First-principles data

With r2SCAN, we obtain for the (110) surface of Hf2TiO6 [P42/mnm] a surface energy of 0.9 J/m².